AlBNP (P-6m2), -1.6% biaxial strain in the (0001) plane; PBE+D3(BJ); frequency of the lowest Γ-point optical mode (negative values denote imaginary frequencies): 52.09 cm-1
VSe<sub>2</sub> (vanadium diselenide), two-dimensional crystal, +1% biaxial strain in its plane; SevenNet-0 (machine-learned potential); frequency of the lowest Γ-point optical mode (negative values denote imaginary frequencies): 110.1 cm-1
Cu<sub>3</sub>Rh (Cmme); PET-OMat-S (machine-learned potential); frequency of the lowest Γ-point optical mode (negative values denote imaginary frequencies): -87.02 cm-1
ordered GaP<sub>0.5</sub>Sb<sub>0.5</sub> (R3m), on the lattice of Ga2AsSb; PBE; frequency of the lowest Γ-point optical mode (negative values denote imaginary frequencies): 60.47 cm-1
TiSi (titanium monosilicide) (Cmmm), +4.5% biaxial strain in the (001) plane; PBE; frequency of the lowest Γ-point optical mode (negative values denote imaginary frequencies): 120.5 cm-1
MgGeN2 (P3m1); PET-OMAD-S (machine-learned potential); frequency of the lowest Γ-point optical mode (negative values denote imaginary frequencies): 121.7 cm-1
TaInS<sub>2</sub>Se<sub>2</sub> (Pm), -0.5% biaxial strain in the (100) plane; PBE+D3(BJ); frequency of the lowest Γ-point optical mode (negative values denote imaginary frequencies): -133.6 cm-1
MgPbSSe (Pmm2); PET-MAD-S 1.6 (machine-learned potential); frequency of the lowest Γ-point optical mode (negative values denote imaginary frequencies): 62.52 cm-1
TiSiO<sub>4</sub> (titanium orthosilicate) (Cmmm); rigid-ion Morse (force field); frequency of the lowest Γ-point optical mode (negative values denote imaginary frequencies): 38.51 cm-1
ordered In<sub>0.5</sub>Ga<sub>0.5</sub>Se (R3m), +3% biaxial strain in the (0001) plane, other dimensions held; PBE+D3(BJ); frequency of the lowest Γ-point optical mode (negative values denote imaginary frequencies): 45.54 cm-1
ordered AlSb<sub>0.75</sub>As<sub>0.25</sub> (P-43m); PET-OMAD-S (machine-learned potential); frequency of the lowest Γ-point optical mode (negative values denote imaginary frequencies): 70.87 cm-1
Mg3Sb2 (P-3m1), on the lattice of Mg3Bi2; LDA; frequency of the lowest Γ-point optical mode (negative values denote imaginary frequencies): 69.05 cm-1
Bi3N5 (Imm2); PET-OMat-S (machine-learned potential); frequency of the lowest Γ-point optical mode (negative values denote imaginary frequencies): 66.57 cm-1
ordered Zr<sub>0.5</sub>Ti<sub>0.5</sub>O<sub>2</sub> (Cmmm), +4.5% shear strain between [100] and [010]; rigid-ion Morse (force field); frequency of the lowest Γ-point optical mode (negative values denote imaginary frequencies): 182.1 cm-1
CsCl-type RuV, +2% biaxial strain in the (001) plane; LDA; frequency of the lowest Γ-point optical mode (negative values denote imaginary frequencies): 88.13 cm-1
1T-NbSe2 (P-3m1), -1% biaxial strain in the (0001) plane; rev-vdW-DF2; frequency of the lowest Γ-point optical mode (negative values denote imaginary frequencies): 144.9 cm-1
Al<sub>3</sub>WN<sub>2</sub> (Imm2); PET-MAD-S 1.6 (machine-learned potential) (remark: doubtful: it relaxed to a cell whose proportions differ from the given one's by over 8%); frequency of the lowest Γ-point optical mode (negative values denote imaginary frequencies): 186.3 cm-1
L12 MnNi<sub>3</sub> (Pm-3m); MACE-MPA-0 (machine-learned potential); frequency of the lowest Γ-point optical mode (negative values denote imaginary frequencies): 192.2 cm-1
PbSi<sub>5</sub>Ge<sub>5</sub>C (Cm); PET-OMAD-S (machine-learned potential); frequency of the lowest Γ-point optical mode (negative values denote imaginary frequencies): 57.42 cm-1
ordered Cd<sub>0.5</sub>Hg<sub>0.5</sub>S<sub>0.5</sub>Se<sub>0.5</sub> (P3m1); Stillinger-Weber (force field); frequency of the lowest Γ-point optical mode (negative values denote imaginary frequencies): 67.85 cm-1
ZnTiO<sub>3</sub> (zinc metatitanate) (C2/m); MACE-MPA-0 (machine-learned potential); frequency of the lowest Γ-point optical mode (negative values denote imaginary frequencies): 90.87 cm-1
GaIn<sub>2</sub>PAs<sub>2</sub> (Imm2); PBE; frequency of the lowest Γ-point optical mode (negative values denote imaginary frequencies): 50.02 cm-1
CuAu-ordered Al<sub>0.5</sub>Ga<sub>0.5</sub>N; PET-MAD-S 1.6 (machine-learned potential); frequency of the lowest Γ-point optical mode (negative values denote imaginary frequencies): 263.6 cm-1
ordered Ba<sub>0.5</sub>Sr<sub>0.5</sub>TiO<sub>3</sub> (Fm-3m), -1.5% uniaxial strain along [111]; rigid-ion Morse (force field); frequency of the lowest Γ-point optical mode (negative values denote imaginary frequencies): 130.9 cm-1
ReW (Cmmm), +1% biaxial strain in the (100) plane; r2SCAN; frequency of the lowest Γ-point optical mode (negative values denote imaginary frequencies): 96.81 cm-1
Ca4Bi2O (I4/mmm); PBEsol; frequency of the lowest Γ-point optical mode (negative values denote imaginary frequencies): 59.64 cm-1
half-Heusler BiNiSc, -2.4% biaxial strain in the (001) plane, other dimensions held; SevenNet-0 (machine-learned potential); frequency of the lowest Γ-point optical mode (negative values denote imaginary frequencies): 144.7 cm-1
InSbSe2Te (R3m); PBEsol+D3; frequency of the lowest Γ-point optical mode (negative values denote imaginary frequencies): 61.42 cm-1
ordered Sc<sub>0.25</sub>In<sub>0.75</sub>N (Pm-3m), -1.5% biaxial strain in the (001) plane; PBE; frequency of the lowest Γ-point optical mode (negative values denote imaginary frequencies): 105.5 cm-1
ordered W<sub>0.25</sub>Mo<sub>0.75</sub>Se<sub>2</sub> (P-6m2); r2SCAN+D3(BJ); frequency of the lowest Γ-point optical mode (negative values denote imaginary frequencies): 16.77 cm-1; ⟨ε<sub>∞</sub>⟩: 12.71; direction-averaged n(0): 3.565
hcp magnesium (P6<sub>3</sub>/mmc); vdW-DF-cx; frequency of the lowest Γ-point optical mode (negative values denote imaginary frequencies): 153.1 cm-1
ordered W<sub>0.5</sub>Mo<sub>0.5</sub>SSe, two-dimensional crystal, +1.6% uniaxial strain along a shortest lattice vector; GFN1-xTB (tight binding); frequency of the lowest Γ-point optical mode (negative values denote imaginary frequencies): 96.18 cm-1